Relaxed structures from a DFT study of Fe on Si's site at the perfect 60° dislocation in Si (Fd-3m)

They can include metastable forms and reference structures, such as a clean host or a free molecule. Learned potentials proposed many of the starting structures, and made any amorphous part.

The defect in the dipole's cell (FeSi575, charge -2, net moment 2 μB), relaxed in r2SCAN:
576
Lattice="18.2425 -18.9558 -1.0481 21.6862 18.9558 0.6063 0 0 15.3992" pbc="T T T"
Si 17.624 -2.764 -0.057
Si 23.802 -0.427 -0.14
Si 25.932 0.412 -0.119
Si 19.829 -16.202 -0.005
Si 15.43 -15.44 0.017
Si 22.108 -15.391 0.013
Si 15.473 -3.6 0.005
Si 22.101 -3.571 -0.023
Si 24.309 -2.755 0.005
Si 15.636 -13.093 0.114
Si 22.282 -13.027 0.065
Si 17.845 -12.258 0.075
Si 24.552 -12.262 0.109
Si 17.89 -9.898 0.097
Si 24.599 -9.87 0.11
Si 20.101 -9.089 0.078
Si 13.493 -6.839 0.138
Si 20.045 -6.728 0.051
Si 26.846 -6.646 0.131
Si 15.636 -5.955 0.082
Si 22.257 -5.932 0.054
Si 11.283 -3.178 0.14
Si 13.536 -9.159 0.164
Si 26.853 -9.071 0.172
Si 29.094 -5.756 0.198
Si 29.098 -3.301 0.161
Si 11.335 -9.892 0.329
Si 10.879 -0.929 0.327
Si 31.53 -2.628 0.35
Si 32.212 -0.313 0.438
Si 9.117 -6.145 0.471
Si 38.79 -0.437 0.501
Si 34.486 0.396 0.499
Si 6.901 -6.79 0.59
Si 9.126 -3.857 0.581
Si 34.861 2.743 0.645
Si 4.962 -2.736 0.748
Si 30.74 3.827 0.89
Si 33.019 6.756 0.864
Si 5.413 -0.401 0.961
Si 7.689 0.319 1.032
Si 1.129 0.417 0.963
Si 30.801 6.114 0.988
Si 8.398 2.624 1.131
Si 28.598 9.855 1.119
Si 10.841 3.291 1.344
Si 10.844 5.744 1.3
Si 26.486 6.726 1.269
Si 13.087 9.056 1.321
Si 26.418 9.068 1.269
Si 24.287 13.067 1.34
Si 29.052 0.857 1.399
Si 28.612 3.112 1.439
Si 17.684 5.906 1.441
Si 24.314 5.921 1.399
Si 13.096 6.631 1.367
Si 19.896 6.702 1.439
Si 19.837 9.064 1.403
Si 15.34 9.855 1.378
Si 22.047 9.872 1.376
Si 15.383 12.248 1.373
Si 22.083 12.231 1.392
Si 17.651 13.011 1.411
Si 24.431 15.421 1.41
Si 15.631 2.723 1.504
Si 17.843 3.541 1.526
Si 24.471 3.573 1.515
Si 17.816 15.377 1.456
Si 20.093 16.182 1.468
Si 22.321 2.739 1.567
Si 13.971 -0.459 1.676
Si 20.531 -0.419 1.749
Si 16.113 0.385 1.671
Si 27.146 -0.329 1.844
Si 22.705 0.396 1.769
Si 16.498 -16.244 1.925
Si 18.744 -15.401 1.92
Si 18.753 -3.571 1.885
Si 14.369 -2.81 1.925
Si 20.938 -2.766 1.88
Si 18.937 -13.044 1.988
Si 21.173 -12.236 1.989
Si 21.222 -9.87 2.002
Si 16.797 -9.103 2.029
Si 23.459 -9.081 2.024
Si 16.735 -6.749 2.008
Si 23.418 -6.705 1.992
Si 18.919 -5.931 1.968
Si 25.652 -5.893 2.034
Si 12.354 -3.906 2.043
Si 25.537 -3.513 1.963
Si 27.778 -2.632 2.032
Si 14.585 -12.271 2.052
Si 14.614 -9.933 2.084
Si 27.977 -9.921 2.116
Si 30.228 -6.623 2.145
Si 12.429 -6.189 2.115
Si 32.513 -5.884 2.245
Si 10.235 -9.164 2.293
Si 32.636 -3.498 2.279
Si 34.974 -2.766 2.339
Si 31.227 0.677 2.325
Si 10.222 -6.862 2.357
Si 35.498 -0.437 2.419
Si 37.76 0.374 2.441
Si 5.853 -5.959 2.537
Si 8.106 -2.946 2.542
Si 5.915 -3.628 2.639
Si 33.964 3.603 2.643
Si 31.762 2.928 2.73
Si 10.832 -0.894 2.773
Si 34.065 5.934 2.755
Si 2.175 -0.396 2.888
Si 4.455 0.42 2.928
Si 8.551 -0.662 2.952
Si 4.955 2.751 2.985
Si 29.714 6.829 2.962
Si 29.695 9.133 3.023
Si 7.296 3.475 3.056
Si 7.425 5.863 3.091
Si 27.549 6.048 3.238
Si 9.711 6.602 3.2
Si 11.962 9.901 3.228
Si 25.322 9.903 3.193
Si 25.338 12.241 3.238
Si 12.153 2.625 3.327
Si 14.29 5.872 3.313
Si 23.206 6.722 3.322
Si 16.481 9.062 3.313
Si 23.14 9.075 3.293
Si 18.718 9.85 3.328
Si 18.761 12.217 3.333
Si 20.997 13.023 3.327
Si 14.405 3.49 3.395
Si 27.631 3.732 3.433
Si 21.02 5.911 3.37
Si 16.526 6.684 3.354
Si 21.166 15.382 3.382
Si 23.403 16.224 3.362
Si 12.683 0.303 3.502
Si 19.002 2.745 3.48
Si 25.554 2.79 3.469
Si 21.186 3.553 3.47
Si 17.219 -0.425 3.642
Si 19.382 0.398 3.644
Si 23.905 -0.398 3.723
Si 19.823 -16.198 3.836
Si 22.106 -3.558 3.827
Si 17.631 -2.768 3.801
Si 26.065 0.477 3.752
Si 15.488 -15.442 3.881
Si 22.1 -15.385 3.857
Si 22.28 -13.024 3.913
Si 17.854 -12.255 3.924
Si 17.895 -9.895 3.947
Si 20.105 -9.085 3.927
Si 20.049 -6.721 3.898
Si 15.638 -5.958 3.938
Si 22.262 -5.924 3.903
Si 15.483 -3.603 3.851
Si 11.209 -2.995 3.853
Si 24.321 -2.745 3.857
Si 15.646 -13.087 3.955
Si 24.55 -12.26 3.957
Si 24.597 -9.871 3.958
Si 13.548 -9.185 4.043
Si 26.851 -9.076 4.022
Si 13.509 -6.873 4.042
Si 26.841 -6.654 3.981
Si 29.091 -5.769 4.045
Si 29.084 -3.322 4.003
Si 11.341 -9.907 4.183
Si 31.511 -2.657 4.197
Si 32.11 -0.333 4.246
Si 9.128 -6.09 4.309
Si 34.437 0.392 4.332
Si 6.911 -6.745 4.434
Si 9.12 -3.79 4.407
Si 38.801 -0.441 4.354
Si 34.95 2.72 4.529
Si 4.985 -2.736 4.61
Si 30.812 3.779 4.732
Si 33.027 6.738 4.717
Si 1.117 0.422 4.806
Si 30.812 6.08 4.84
Si 5.51 -0.411 4.851
Si 7.857 0.298 4.968
Si 8.426 2.632 4.99
Si 28.597 9.901 4.97
Si 26.426 6.87 5.122
Si 26.391 9.177 5.121
Si 10.853 3.299 5.202
Si 10.849 5.748 5.154
Si 13.099 6.633 5.218
Si 13.088 9.056 5.172
Si 15.341 9.852 5.229
Si 22.051 9.873 5.228
Si 15.386 12.243 5.225
Si 22.085 12.233 5.243
Si 24.296 13.056 5.192
Si 28.739 2.984 5.345
Si 17.684 5.904 5.295
Si 24.303 5.943 5.252
Si 19.899 6.7 5.294
Si 19.839 9.065 5.256
Si 17.653 13.007 5.26
Si 17.821 15.37 5.305
Si 24.447 15.416 5.268
Si 20.093 16.18 5.316
Si 15.626 2.726 5.359
Si 22.308 2.753 5.417
Si 17.848 3.538 5.39
Si 24.452 3.589 5.376
Si 13.84 -0.499 5.501
Si 16.01 0.377 5.51
Si 20.548 -0.414 5.582
Si 22.709 0.409 5.589
Si 18.76 -3.57 5.74
Si 20.943 -2.761 5.732
Si 27.25 -0.322 5.725
Si 16.538 -16.247 5.789
Si 18.77 -15.402 5.779
Si 18.942 -13.043 5.841
Si 21.177 -12.235 5.842
Si 23.419 -6.702 5.842
Si 18.931 -5.929 5.82
Si 12.284 -3.732 5.807
Si 25.544 -3.508 5.813
Si 14.373 -2.809 5.763
Si 14.613 -12.281 5.906
Si 14.637 -9.953 5.943
Si 21.224 -9.868 5.854
Si 16.808 -9.097 5.88
Si 23.461 -9.08 5.875
Si 16.747 -6.742 5.859
Si 12.385 -6.058 5.931
Si 25.654 -5.89 5.886
Si 27.791 -2.642 5.88
Si 27.977 -9.919 5.967
Si 30.229 -6.622 5.996
Si 10.245 -9.137 6.129
Si 32.514 -5.886 6.095
Si 32.641 -3.501 6.127
Si 10.217 -6.834 6.195
Si 34.978 -2.771 6.186
Si 35.488 -0.442 6.249
Si 31.383 0.643 6.234
Si 37.761 0.374 6.282
Si 5.866 -5.938 6.394
Si 8.167 -2.939 6.415
Si 29.103 0.885 6.418
Si 5.957 -3.608 6.503
Si 34.033 3.615 6.5
Si 31.847 2.931 6.578
Si 34.093 5.944 6.606
Si 2.15 -0.395 6.721
Si 4.411 0.429 6.74
Si 4.945 2.755 6.827
Si 29.721 6.86 6.789
Si 8.752 -0.714 6.91
Si 7.291 3.488 6.897
Si 7.421 5.872 6.938
Si 29.704 9.161 6.858
Si 27.516 6.186 7.04
Si 9.709 6.607 7.05
Si 27.598 3.907 7.136
Si 11.962 9.902 7.078
Si 25.323 9.924 7.08
Si 25.347 12.26 7.108
Si 12.152 2.596 7.185
Si 14.397 3.482 7.248
Si 14.286 5.867 7.166
Si 21.029 5.913 7.229
Si 16.522 6.682 7.205
Si 23.213 6.73 7.185
Si 16.479 9.061 7.165
Si 23.144 9.084 7.15
Si 18.716 9.85 7.179
Si 18.759 12.217 7.186
Si 20.994 13.022 7.178
Si 21.158 15.381 7.232
Si 23.39 16.223 7.205
Si 19.03 2.751 7.344
Si 25.59 2.804 7.297
Si 21.225 3.557 7.349
Si 12.746 0.28 7.429
Si 17.225 -0.414 7.46
Si 19.404 0.402 7.479
Si 17.628 -2.757 7.645
Si 23.837 -0.395 7.55
Si 25.977 0.451 7.556
Si 19.829 -16.203 7.702
Si 15.52 -15.443 7.742
Si 22.107 -15.393 7.717
Si 15.477 -3.593 7.706
Si 22.112 -3.554 7.678
Si 24.322 -2.734 7.703
Si 15.659 -13.089 7.816
Si 22.282 -13.028 7.767
Si 17.861 -12.251 7.777
Si 24.552 -12.263 7.811
Si 17.9 -9.891 7.799
Si 24.599 -9.871 7.811
Si 20.109 -9.081 7.779
Si 13.501 -6.827 7.837
Si 20.053 -6.718 7.751
Si 26.846 -6.648 7.832
Si 15.644 -5.946 7.782
Si 22.265 -5.92 7.755
Si 11.287 -3.17 7.839
Si 13.55 -9.146 7.861
Si 26.853 -9.072 7.873
Si 29.096 -5.761 7.896
Si 29.102 -3.308 7.855
Si 11.35 -9.872 8.024
Si 31.539 -2.646 8.049
Si 10.878 -0.922 8.027
Si 32.243 -0.342 8.148
Si 9.121 -6.129 8.17
Si 38.79 -0.436 8.215
Si 34.518 0.383 8.208
Si 6.901 -6.759 8.288
Si 9.129 -3.844 8.28
Si 4.961 -2.735 8.449
Si 34.995 2.715 8.383
Si 30.823 3.854 8.507
Si 33.046 6.777 8.55
Si 5.41 -0.4 8.662
Si 7.687 0.319 8.732
Si 1.129 0.414 8.67
Si 30.831 6.141 8.668
Si 8.393 2.625 8.83
Si 28.595 9.894 8.815
Si 29.057 0.954 8.859
Si 28.676 3.211 9.035
Si 10.837 3.291 9.043
Si 10.843 5.744 9
Si 26.458 6.835 9.018
Si 13.087 9.056 9.023
Si 26.402 9.15 8.997
Si 24.287 13.068 9.049
Si 17.685 5.909 9.144
Si 24.324 5.939 9.11
Si 13.095 6.632 9.067
Si 19.898 6.705 9.144
Si 19.837 9.067 9.106
Si 15.341 9.853 9.081
Si 22.047 9.875 9.081
Si 15.384 12.245 9.078
Si 22.082 12.235 9.094
Si 17.653 13.01 9.114
Si 24.429 15.422 9.114
Si 15.631 2.726 9.207
Si 17.843 3.545 9.234
Si 17.818 15.375 9.163
Si 20.094 16.183 9.172
Si 22.398 2.763 9.295
Si 24.574 3.596 9.263
Si 13.972 -0.454 9.377
Si 20.561 -0.402 9.45
Si 16.113 0.389 9.374
Si 27.218 -0.275 9.499
Si 22.744 0.415 9.472
Si 18.761 -15.4 9.641
Si 18.763 -3.56 9.586
Si 14.373 -2.803 9.625
Si 20.95 -2.751 9.582
Si 16.524 -16.248 9.666
Si 18.942 -13.041 9.695
Si 14.601 -12.261 9.747
Si 21.177 -12.231 9.693
Si 21.228 -9.864 9.704
Si 16.805 -9.094 9.729
Si 23.464 -9.072 9.725
Si 16.742 -6.74 9.708
Si 23.428 -6.691 9.691
Si 18.927 -5.921 9.668
Si 25.662 -5.874 9.733
Si 12.357 -3.896 9.742
Si 25.557 -3.486 9.659
Si 27.799 -2.597 9.718
Si 14.622 -9.923 9.782
Si 27.977 -9.921 9.817
Si 30.227 -6.622 9.847
Si 12.437 -6.177 9.814
Si 10.25 -9.137 9.984
Si 32.511 -5.885 9.951
Si 32.632 -3.499 9.988
Si 34.97 -2.768 10.047
Si 31.18 0.711 9.956
Si 10.231 -6.841 10.054
Si 35.485 -0.439 10.147
Si 5.852 -5.953 10.245
Si 8.106 -2.944 10.244
Si 37.753 0.374 10.157
Si 5.915 -3.624 10.342
Si 31.831 2.936 10.331
Si 34.024 3.617 10.317
Si 34.083 5.948 10.441
Si 10.831 -0.893 10.474
Si 2.176 -0.397 10.595
Si 4.456 0.419 10.633
Si 29.734 6.896 10.626
Si 8.55 -0.66 10.653
Si 4.954 2.75 10.689
Si 29.708 9.185 10.709
Si 7.296 3.474 10.758
Si 7.424 5.863 10.793
Si 27.588 6.082 10.911
Si 9.71 6.602 10.901
Si 11.961 9.902 10.929
Si 25.318 9.921 10.932
Si 12.148 2.625 11.025
Si 14.288 5.872 11.014
Si 23.21 6.723 11.033
Si 16.479 9.063 11.016
Si 23.141 9.078 10.999
Si 18.717 9.85 11.031
Si 18.761 12.217 11.037
Si 25.336 12.254 10.959
Si 20.997 13.023 11.03
Si 14.398 3.49 11.093
Si 21.024 5.912 11.075
Si 16.523 6.684 11.054
Si 21.166 15.382 11.087
Si 23.403 16.224 11.068
Si 12.68 0.304 11.203
Si 19.016 2.748 11.177
Si 25.786 2.86 11.215
Si 21.206 3.555 11.171
Si 27.942 3.798 11.163
Si 17.226 -0.422 11.34
Si 19.393 0.4 11.341
Si 23.973 -0.36 11.417
Si 26.15 0.527 11.439
Si 22.127 -3.537 11.526
Si 17.634 -2.765 11.5
Si 19.832 -16.198 11.552
Si 15.455 -15.441 11.597
Si 22.106 -15.383 11.565
Si 22.283 -13.022 11.615
Si 17.849 -12.254 11.627
Si 17.896 -9.891 11.648
Si 20.108 -9.078 11.627
Si 20.058 -6.711 11.598
Si 15.64 -5.956 11.638
Si 22.273 -5.908 11.602
Si 15.485 -3.601 11.551
Si 11.208 -2.995 11.554
Si 24.347 -2.716 11.555
Si 15.638 -13.086 11.66
Si 24.551 -12.257 11.658
Si 24.6 -9.867 11.658
Si 13.548 -9.181 11.74
Si 26.852 -9.07 11.722
Si 13.51 -6.87 11.741
Si 26.843 -6.646 11.68
Si 29.088 -5.759 11.744
Si 29.084 -3.306 11.699
Si 11.339 -9.896 11.875
Si 31.493 -2.635 11.892
Si 32.004 -0.286 11.933
Si 9.128 -6.091 12.011
Si 34.367 0.406 12.034
Si 6.912 -6.749 12.138
Si 9.12 -3.792 12.108
Si 38.8 -0.443 12.061
Si 34.897 2.731 12.248
Si 30.724 3.85 12.178
Si 4.987 -2.738 12.316
Si 33.036 6.751 12.398
Si 1.116 0.424 12.511
Si 30.813 6.125 12.501
Si 5.514 -0.413 12.554
Si 7.859 0.297 12.67
Si 8.428 2.631 12.692
Si 28.601 9.897 12.672
Si 26.468 6.813 12.837
Si 26.41 9.135 12.833
Si 10.853 3.298 12.902
Si 10.848 5.748 12.854
Si 13.097 6.633 12.918
Si 13.087 9.057 12.873
Si 15.339 9.853 12.931
Si 22.048 9.872 12.93
Si 15.383 12.243 12.928
Si 22.085 12.233 12.946
Si 24.294 13.061 12.906
Fe 28.928 2.804 13.034
Si 17.681 5.902 12.993
Si 24.323 5.934 12.951
Si 19.896 6.699 12.993
Si 19.837 9.064 12.957
Si 17.651 13.006 12.963
Si 17.818 15.368 13.01
Si 24.447 15.419 12.976
Si 20.09 16.179 13.019
Si 15.62 2.722 13.051
Si 22.352 2.753 13.101
Si 17.84 3.535 13.078
Si 24.513 3.581 13.061
Si 13.838 -0.504 13.198
Si 16.008 0.373 13.205
Si 20.563 -0.412 13.274
Si 22.731 0.408 13.278
Si 18.762 -3.571 13.437
Si 20.947 -2.761 13.429
Si 16.511 -16.243 13.496
Si 18.753 -15.401 13.483
Si 18.937 -13.042 13.542
Si 21.174 -12.232 13.542
Si 23.426 -6.693 13.542
Si 18.929 -5.931 13.518
Si 12.279 -3.741 13.507
Si 25.56 -3.484 13.515
Si 14.369 -2.815 13.462
Si 27.259 -0.269 13.458
Si 14.586 -12.291 13.605
Si 14.623 -9.961 13.643
Si 21.225 -9.865 13.553
Si 16.798 -9.103 13.579
Si 23.464 -9.074 13.574
Si 16.744 -6.746 13.558
Si 12.378 -6.069 13.632
Si 25.662 -5.874 13.585
Si 27.811 -2.602 13.585
Si 27.977 -9.916 13.666
Si 30.226 -6.615 13.695
Si 10.233 -9.16 13.83
Si 32.509 -5.873 13.792
Si 32.628 -3.482 13.823
Si 10.21 -6.853 13.895
Si 34.969 -2.763 13.884
Si 35.455 -0.429 13.939
Si 31.264 0.679 13.943
Si 37.739 0.378 13.977
Si 5.869 -5.949 14.1
Si 8.167 -2.944 14.118
Si 5.959 -3.617 14.206
Si 31.552 2.983 14.216
Si 33.831 3.627 14.152
Si 34.053 5.942 14.304
Si 2.155 -0.394 14.42
Si 4.415 0.431 14.44
Si 29.011 0.933 14.423
Si 4.954 2.755 14.529
Si 29.713 6.811 14.482
Si 8.753 -0.718 14.611
Si 7.297 3.489 14.598
Si 7.424 5.873 14.637
Si 29.695 9.12 14.554
Si 27.567 5.959 14.696
Si 9.71 6.609 14.749
Si 27.685 3.608 14.79
Si 23.147 9.077 14.846
Si 11.962 9.906 14.778
Si 25.334 9.9 14.779
Si 25.353 12.242 14.809
Si 12.152 2.592 14.884
Si 14.396 3.479 14.945
Si 14.285 5.864 14.865
Si 21.028 5.909 14.922
Si 16.52 6.679 14.903
Si 23.215 6.723 14.876
Si 16.477 9.058 14.864
Si 18.714 9.848 14.879
Si 18.758 12.214 14.885
Si 20.992 13.02 14.878
Si 21.159 15.378 14.932
Si 23.389 16.227 14.907
Si 19.017 2.745 15.023
Si 25.569 2.757 15.009
Si 21.209 3.549 15.013
Si 12.746 0.276 15.127
Si 17.222 -0.42 15.154
Si 19.401 0.396 15.168
